Calculated properties

am-InGaZnO₄ with a surface OH concentration of 6.9 per nm², surface Ga atom (bonded to 4 O, and to N of the adsorbate; 0.6 Å below the adsorbate-free surface's top heavy atom) beside intact adsorbed Ta(NMe2)5, coverage 0.86 × 10¹⁴ cm⁻²
functional: PBEsol ΔSCF on r2SCAN+rVV10 geometries
remark: its lab check passed, but had no case like this; one small patch, and a learned potential made the glass; the surface is metastable, as it has a lower form; its calibration, in a metal, may not carry over; at best metastable, as a reacted form is lower
gallium 2p3/2 ionisation energy referred to the adsorbate-free surface's vacuum level after calibration against a single measured line: 1121.61 eV